Computed values

Cr<sub>4</sub>WO<sub>12</sub> (C2/c) | r²SCAN+U | volumetric mass density: 3.68 g/cm3 | energy above the lowest-energy combination of other phases: 21 meV per atom